Simulation summary

Crystal, Space group, Theory, Result
Fe3F8·2H2O, "P-1, No. 2", r2SCAN+U, rms vibrational amplitude of iron along a single axis at T = 298 K 0.087 Å; rms vibrational amplitude of oxygen along a single axis at T = 298 K 0.144 Å; rms vibrational amplitude of hydrogen along a single axis at T = 298 K 0.193 Å; rms vibrational amplitude of fluorine along a single axis at T = 298 K 0.124 Å
GdFe4B, "P6/mmm, No. 191", r2SCAN, rms vibrational amplitude of gadolinium along a single axis at T = 298 K 0.070 Å; rms vibrational amplitude of iron along a single axis at T = 298 K 0.066 Å; rms vibrational amplitude of boron along a single axis at T = 298 K 0.075 Å
orthorhombic calcium metagermanate perovskite, -, r2SCAN, rms vibrational amplitude of calcium along a single axis at T = 298 K 0.075 Å; rms vibrational amplitude of germanium along a single axis at T = 298 K 0.051 Å; rms vibrational amplitude of oxygen along a single axis at T = 298 K 0.073 Å
InB4O7, "Pmn21, No. 31", r2SCAN, rms vibrational amplitude of indium along a single axis at T = 298 K 0.088 Å; rms vibrational amplitude of boron along a single axis at T = 298 K 0.060 Å; rms vibrational amplitude of oxygen along a single axis at T = 298 K 0.065 Å
LiCaGaN2, "P21/c, No. 14", r2SCAN, rms vibrational amplitude of lithium along a single axis at T = 298 K 0.099 Å; rms vibrational amplitude of calcium along a single axis at T = 298 K 0.074 Å; rms vibrational amplitude of gallium along a single axis at T = 298 K 0.063 Å; rms vibrational amplitude of nitrogen along a single axis at T = 298 K 0.070 Å
Ca2CdTeO6, P21/c, r2SCAN, rms vibrational amplitude of calcium along a single axis at T = 298 K 0.087 Å; rms vibrational amplitude of cadmium along a single axis at T = 298 K 0.079 Å; rms vibrational amplitude of tellurium along a single axis at T = 298 K 0.058 Å; rms vibrational amplitude of oxygen along a single axis at T = 298 K 0.092 Å
RbGaS2, "C2/c, No. 15", r2SCAN+rVV10, rms vibrational amplitude of rubidium along a single axis at T = 298 K 0.146 Å; rms vibrational amplitude of gallium along a single axis at T = 298 K 0.104 Å; rms vibrational amplitude of sulfur along a single axis at T = 298 K 0.120 Å
Ba6ZnRu2O12, "C2/m, No. 12", r2SCAN, rms vibrational amplitude of barium along a single axis at T = 298 K 0.081 Å; rms vibrational amplitude of zinc along a single axis at T = 298 K 0.084 Å; rms vibrational amplitude of ruthenium along a single axis at T = 298 K 0.061 Å; rms vibrational amplitude of oxygen along a single axis at T = 298 K 0.091 Å
zinc molybdate, "P21/c, No. 14", r2SCAN, rms vibrational amplitude of zinc along a single axis at T = 298 K 0.107 Å; rms vibrational amplitude of molybdenum along a single axis at T = 298 K 0.100 Å; rms vibrational amplitude of oxygen along a single axis at T = 298 K 0.131 Å
layered perovskite Li2SrTa2O7, "Cmcm, No. 63", r2SCAN, rms vibrational amplitude of lithium along a single axis at T = 298 K 0.121 Å; rms vibrational amplitude of strontium along a single axis at T = 298 K 0.081 Å; rms vibrational amplitude of tantalum along a single axis at T = 298 K 0.057 Å; rms vibrational amplitude of oxygen along a single axis at T = 298 K 0.087 Å
La2O2(O2), C2/m, r2SCAN, rms vibrational amplitude of lanthanum along a single axis at T = 298 K 0.068 Å; rms vibrational amplitude of oxygen along a single axis at T = 298 K 0.092 Å
T2-MgAl2C2, "P-3m1, No. 164", r2SCAN, rms vibrational amplitude of magnesium along a single axis at T = 298 K 0.088 Å; rms vibrational amplitude of aluminum along a single axis at T = 298 K 0.062 Å; rms vibrational amplitude of carbon along a single axis at T = 298 K 0.066 Å
Eu2TiO5, "Pnma, No. 62", r2SCAN, rms vibrational amplitude of europium along a single axis at T = 298 K 0.067 Å; rms vibrational amplitude of titanium along a single axis at T = 298 K 0.064 Å; rms vibrational amplitude of oxygen along a single axis at T = 298 K 0.085 Å
cesium hexachloroprotactinate(IV), "Fm-3m, No. 225", r2SCAN+rVV10, rms vibrational amplitude of cesium along a single axis at T = 298 K 0.178 Å; rms vibrational amplitude of protactinium along a single axis at T = 298 K 0.141 Å; rms vibrational amplitude of chlorine along a single axis at T = 298 K 0.186 Å
praseodymium pentaphosphide, "P21/m, No. 11", r2SCAN, rms vibrational amplitude of praseodymium along a single axis at T = 298 K 0.086 Å; rms vibrational amplitude of phosphorus along a single axis at T = 298 K 0.092 Å
FeSn2, I4/mcm, r2SCAN, rms vibrational amplitude of iron along a single axis at T = 298 K 0.078 Å; rms vibrational amplitude of tin along a single axis at T = 298 K 0.083 Å
Na3Ca2WO6, "C2/m, No. 12", r2SCAN+U, rms vibrational amplitude of sodium along a single axis at T = 298 K 0.111 Å; rms vibrational amplitude of calcium along a single axis at T = 298 K 0.074 Å; rms vibrational amplitude of tungsten along a single axis at T = 298 K 0.060 Å; rms vibrational amplitude of oxygen along a single axis at T = 298 K 0.078 Å
Ca4BiAsO, I4mm, r2SCAN, rms vibrational amplitude of calcium along a single axis at T = 298 K 0.105 Å; rms vibrational amplitude of bismuth along a single axis at T = 298 K 0.090 Å; rms vibrational amplitude of arsenic along a single axis at T = 298 K 0.094 Å; rms vibrational amplitude of oxygen along a single axis at T = 298 K 0.090 Å
FeAl(BO3)2, "R-3, No. 148", r2SCAN+U, rms vibrational amplitude of iron along a single axis at T = 298 K 0.059 Å; rms vibrational amplitude of aluminum along a single axis at T = 298 K 0.057 Å; rms vibrational amplitude of boron along a single axis at T = 298 K 0.061 Å; rms vibrational amplitude of oxygen along a single axis at T = 298 K 0.064 Å
Sr4ZrN4, P-1, r2SCAN, rms vibrational amplitude of strontium along a single axis at T = 298 K 0.094 Å; rms vibrational amplitude of zirconium along a single axis at T = 298 K 0.070 Å; rms vibrational amplitude of nitrogen along a single axis at T = 298 K 0.101 Å
SrAlGeF, "P4/nmm, No. 129", r2SCAN, rms vibrational amplitude of strontium along a single axis at T = 298 K 0.097 Å; rms vibrational amplitude of aluminum along a single axis at T = 298 K 0.094 Å; rms vibrational amplitude of germanium along a single axis at T = 298 K 0.091 Å; rms vibrational amplitude of fluorine along a single axis at T = 298 K 0.104 Å
Rb2PtSe2, "Immm, No. 71", r2SCAN+rVV10, rms vibrational amplitude of rubidium along a single axis at T = 298 K 0.139 Å; rms vibrational amplitude of platinum along a single axis at T = 298 K 0.096 Å; rms vibrational amplitude of selenium along a single axis at T = 298 K 0.109 Å
SrMg14NiO16, P4/mmm, r2SCAN+U, rms vibrational amplitude of strontium along a single axis at T = 298 K 0.069 Å; rms vibrational amplitude of magnesium along a single axis at T = 298 K 0.070 Å; rms vibrational amplitude of nickel along a single axis at T = 298 K 0.061 Å; rms vibrational amplitude of oxygen along a single axis at T = 298 K 0.076 Å
AgAuIn2O4, "P-6m2, No. 187", r2SCAN, rms vibrational amplitude of silver along a single axis at T = 298 K 0.123 Å; rms vibrational amplitude of gold along a single axis at T = 298 K 0.095 Å; rms vibrational amplitude of indium along a single axis at T = 298 K 0.079 Å; rms vibrational amplitude of oxygen along a single axis at T = 298 K 0.085 Å
EuIBr, "Pnma, No. 62", r2SCAN+rVV10, rms vibrational amplitude of europium along a single axis at T = 298 K 0.122 Å; rms vibrational amplitude of iodine along a single axis at T = 298 K 0.121 Å; rms vibrational amplitude of bromine along a single axis at T = 298 K 0.117 Å
double perovskite Ba2DySbO6, -, r2SCAN, rms vibrational amplitude of barium along a single axis at T = 298 K 0.084 Å; rms vibrational amplitude of dysprosium along a single axis at T = 298 K 0.057 Å; rms vibrational amplitude of antimony along a single axis at T = 298 K 0.050 Å; rms vibrational amplitude of oxygen along a single axis at T = 298 K 0.102 Å
In2SnO5, "Cmcm, No. 63", r2SCAN, rms vibrational amplitude of indium along a single axis at T = 298 K 0.067 Å; rms vibrational amplitude of tin along a single axis at T = 298 K 0.062 Å; rms vibrational amplitude of oxygen along a single axis at T = 298 K 0.090 Å
NiPtO4, "Cmmm, No. 65", r2SCAN+U, rms vibrational amplitude of nickel along a single axis at T = 298 K 0.060 Å; rms vibrational amplitude of platinum along a single axis at T = 298 K 0.049 Å; rms vibrational amplitude of oxygen along a single axis at T = 298 K 0.074 Å
Cu3AsSeS3, "Cm, No. 8", r2SCAN, rms vibrational amplitude of copper along a single axis at T = 298 K 0.123 Å; rms vibrational amplitude of arsenic along a single axis at T = 298 K 0.087 Å; rms vibrational amplitude of selenium along a single axis at T = 298 K 0.098 Å; rms vibrational amplitude of sulfur along a single axis at T = 298 K 0.098 Å
SrS3, P-421m, r2SCAN, rms vibrational amplitude of strontium along a single axis at T = 298 K 0.121 Å; rms vibrational amplitude of sulfur along a single axis at T = 298 K 0.110 Å
La2SnO5, "Pnma, No. 62", r2SCAN, rms vibrational amplitude of lanthanum along a single axis at T = 298 K 0.097 Å; rms vibrational amplitude of tin along a single axis at T = 298 K 0.067 Å; rms vibrational amplitude of oxygen along a single axis at T = 298 K 0.103 Å
Sr3CoIrO6, "C2/c, No. 15", r2SCAN+U, rms vibrational amplitude of strontium along a single axis at T = 298 K 0.077 Å; rms vibrational amplitude of cobalt along a single axis at T = 298 K 0.094 Å; rms vibrational amplitude of iridium along a single axis at T = 298 K 0.058 Å; rms vibrational amplitude of oxygen along a single axis at T = 298 K 0.089 Å